Q: What does vdW-DF3-opt2 give for xenon (space group Fmmm)?
A: The structural energy difference ΔE relative to the bcc phase is 19.13 meV/atom.